First-principles data

1. CrP2O7 in C2/c: r²SCAN+U electric field gradient Vzz at Cr -8.65 ×10²¹ V/m², ηQ(Cr) 0.44, Cr quadrupolar coupling constant CQ (absolute value) 31.4 MHz, highest nuclear quadrupole resonance frequency of chromium 16.2 MHz
2. MgSn3Te4 in P4/mmm: r²SCAN+rVV10 shear modulus μ 29.9 GPa, elastic modulus (E) 74.1 GPa, Poisson's ratio σ 0.24, ρ 6.06 g/cm3, bulk modulus 47.3 GPa, elastic anisotropy (universal index) 1.9
3. Ba2AgGa3 in Fmmm: r2SCAN meta-GGA nearest-neighbour Ga–Ga distance 2.49 Å, Ag–Ga nearest-neighbor distance 2.70 Å, Ba–Ag nearest-neighbor distance 3.50 Å
4. Y5Sb4 in P6_3/mcm: r²SCAN+rVV10 magnetization 0.081 T, Fermi-level spin polarization -40 %